DFT results

Q: What does DFT-r2SCAN give for the (0 1 0) face of Ca7Ge3O2 (#65)?
A: The E_vac − EF is 3.08 eV.

Q: What does r²SCAN+U+rVV10 give for the (10-2) surface of Na2Ni3O5 (C2/m)?
A: The E_vac − EF is 4.69 eV.

Q: What does DFT-r2SCAN give for the (10-16) face of ordered LaTe0.25S0.75 (#194)?
A: The E_vac − EF is 2.77 eV.

Task: estimate the DFT-r2SCAN result for the (0 1 0) face of Ti3SiC (#63).
Answer: E_vac − EF 4.73 eV

Task: estimate the DFT-r2SCAN result for the (1 0 0) face of Y8NbPd7Bi8 (#216).
Answer: E_vac − EF 3.58 eV

Q: What does DFT-r2SCAN give for the (-1 1 1) face of Mg2Ag6Ga3 (#2)?
A: The E_vac − EF is 4.14 eV.

Task: estimate the r²SCAN+rVV10 result for the (1 0 0) face of Zr2Ga3 (#43).
Answer: E_vac − EF 3.92 eV

Task: estimate the DFT-r2SCAN result for the (0 0 1) face of Fe4Al3 (#139).
Answer: E_vac − EF 3.89 eV

Q: What does DFT-r2SCAN give for the (111) surface of TiGeSi (Cmcm)?
A: The E_vac − EF is 4.53 eV.

Q: What does DFT-r2SCAN give for the (001) surface of Zr2Co3Ge4 (Cmce) (no spin)?
A: The E_vac − EF is 4.15 eV.

Task: estimate the r²SCAN+rVV10 result for the (1 0 1) face of ScIrGe (#62).
Answer: E_vac − EF 3.64 eV

Q: What does DFT-r2SCAN give for the (001) surface of La3Pt4Zn7 (C2/m)?
A: The E_vac − EF is 3.72 eV.

Q: What does DFT-r2SCAN give for the (01-12) face of Ca3Ag2Al7 (#166)?
A: The E_vac − EF is 3.59 eV.

Task: estimate the DFT-r2SCAN result for the (1 1 0) face of V6OsSi (#200).
Answer: E_vac − EF 4.16 eV

Task: estimate the DFT-r2SCAN result for the (2 0 1) face of InHf6N3 (#11).
Answer: E_vac − EF 4.09 eV

Task: estimate the r²SCAN+rVV10 result for the (20-21) face of ThRu3Si2 (#191).
Answer: E_vac − EF 4.34 eV

Q: What does DFT-r2SCAN give for the (0 0 1) face of YAg2 (#139)?
A: The E_vac − EF is 4.35 eV.

Task: estimate the DFT-r2SCAN result for the (10-11) surface of Ti5Si3C (P63/mcm).
Answer: E_vac − EF 3.67 eV

Task: estimate the DFT-r2SCAN result for the (1 1 0) face of MnFe2Ga3 (#123).
Answer: E_vac − EF 4.49 eV

Q: What does DFT-r2SCAN give for the (0 0 1) face of NiIr2 (#71) (spin polarization neglected)?
A: The E_vac − EF is 4.90 eV.

Q: What does DFT-r2SCAN give for the (103) surface of Ta2Nb3 (I4/mmm)?
A: The E_vac − EF is 4.13 eV.

Q: What does r²SCAN+rVV10 give for the (310) surface of Zr4TaN4 (I4/m)?
A: The E_vac − EF is 2.74 eV.

Q: What does DFT-r2SCAN give for the (112) surface of ZrNbGe (Pnma)?
A: The E_vac − EF is 3.94 eV.

Q: What does DFT-PBEsol give for the (201) surface of B20 NiSi (P213) (no spin)?
A: The E_vac − EF is 4.77 eV.
In the lab, NiSi (Pnma) shows a work function of 4.84 eV (approximate value).